When orthorhombic YInAl₂O₆ (space group Imm2) is calculated with GGA-PBE, the density is 5.666 g/cm³, the mean nearest-neighbour distance is 1.963 angstrom, the lattice parameter a is 5.287 angstrom, the cell parameter along the b axis is 7.555 angstrom, the cell length c is 5.189 angstrom and the mean nearest-neighbour (NN) distance of yttrium for a coordination number of 5 is 2.307 angstrom.